Computed values

Crystal & Symmetry & Case & Functional & Calculated difference between the minimum direct gap and the fundamental band gap of the freestanding monolayer [eV] & Monolayer ionization potential [eV] & Work function difference ΔΦ between the two faces of a free-standing layer [eV] & Calculated band gap shift of the free-standing single layer relative to the bulk [eV] & Isolated-layer net areal moment density m/A [μB per nm²] \\
\hline
BiSe2 & C2/m & orbitals: Bi Se & r²SCAN+D3 & 0.18 & 5.61 & 0.00 & 0.51 & 0 \\
kermesite (Sb2OS2) & P-1 & - & r²SCAN+D4 & 0.00 & 5.56 & 0.00 & 0.73 & 0 \\
Br4LiSc & P2/c & - & r²SCAN+rVV10 & 0.12 & 7.60 & 0.00 & 0.17 & 0 \\
AsSb3Te6 & Cm & - & r²SCAN+D4 & 0.20 & 4.91 & 0.01 & 0.27 & 0 \\
PdTe2 & P-3m1 & - & r²SCAN+rVV10 & 0.56 & 4.73 & 0.00 & 0.23 & 0 \\
HfSe4Te & P2/m & - & optB86b-vdW & 0.00 & 5.76 & 0.00 & 0.37 & 0 \\
2H-S2V & - & orbitals: S V & r²SCAN+rVV10 & 0.31 & 6.30 & 0.00 & 0.36 & 11.5 \\
Bi2O4Sr & C2/m & - & r²SCAN+rVV10 & 0.13 & 4.89 & 0.00 & 0.53 & 0 \\
FeSe3Ta & P21/m & - & r²SCAN+rVV10 & 0.04 & 5.36 & 0.00 & 0.11 & 0 \\
PtTe2 & P-3m1 & orbitals: Pt Te & r²SCAN+D4 & 0.53 & 4.88 & 0.00 & 0.81 & 0 \\
As2Bi4Se3 & P-3m1 & - & vdW-DF3-opt2 & 0.31 & 5.75 & 0.00 & 0.39 & 0 \\
tetradymite-type Sb2SeTe2 & R-3m & - & r²SCAN+D4 & 0.20 & 5.07 & 0.00 & 0.60 & 0 \\